With HISS, we obtain for a S-on-F substitution (site 1 of 2) in TlHg2WF6 [Immm] (1 in 18) a DOS within ~0.4 eV of EF of 0.212 states/eV per atom.
Calculations on In6ReO12 [R-3] with revM06 (remark: doubtful) yield a computed largest energy gap near the Fermi level of 3.285 eV.
With GGA-PBEsol, we obtain for Au2RbAsS4 (100) [I222] (9.3 Å film) a surface energy σ of 0.3 J/m2.
Calculations on PdCo6 [I4/mmm] with N12 yield a DOS within ~0.2 eV of EF of 1.202 states/eV per atom, a spin polarisation near the Fermi level of -77.43 % and a maximum local spin moment of 1.677 μ_B.
With GGA-PBEsol, we obtain for GdKTe2 [R-3m] an E_form of -1.4 eV atom⁻¹.
Calculations on a Fe-on-Ir substitution in L12 Ir3Ta (1 in 24) with r²SCAN yield a substitution energy of 1.5 eV.
With HSE, we obtain for a Zr-on-Sc substitution in Cr4TaSc [F-43m] (1 in 4) a substitution energy of -0.4 eV.
With GGA-PBEsol, we obtain for a Ti-on-Zr substitution in L21 AlCo2Zr (1 in 8) a DOS within ~0.4 eV of EF of 0.601 states/eV per atom, a spin polarisation near the Fermi level of 31.52 %, a net spin magnetization integrated over the cell of 7.704 μ_B and a maximum local spin moment of 0.560 μ_B.